When a (010) slab of As2 S1 Sc6 (space group No. 12) (7.4 Å thick) is calculated with hybrid DFT (HSE06) (remark: doubtful: it includes the strain energy of another functional's geometry), the specific surface energy is 1.41 J/m^2.
We ran hybrid DFT (HSE06) on a (11-20) slab of HgAs2 (mercury arsenide) (space group No. 164) (7.4 Å thick) and found that its calculated lowest direct band-gap energy E_dir is 1.101 eV.
When a (110) slab of LaScAgGa intermetallic (space group No. 216) (10.1 Å thick) is calculated with HISS, the calculated Eg is 0.00 eV.
We ran BEEF-vdW on ordered Zr1.5Ti1.5Sn (space group No. 6) and found that its enthalpy of formation is -0.27 eV per atom.